Calculated properties

PET-OMAD-S (machine-learned potential) run on WTiO4 (I41md), (110) surface, 9.5 Å film finished: specific surface energy = 1.1 J m⁻²